Task: estimate the GGA-PBE result for trigonal ordered Mg0.5Zn0.5O (No. 156).
Answer: average volume per atom 12 Å³ per atom